DFT results

1. Ca4Se3S (P2/c): r²SCAN+rVV10 Vzz at the S nucleus -0.26 ×10²¹ V/m², sulfur electric field gradient (EFG) asymmetry parameter 0.72, magnitude of CQ(S) 0.440 MHz, highest zero-field quadrupole resonance frequency of the S nuclei 0.238 MHz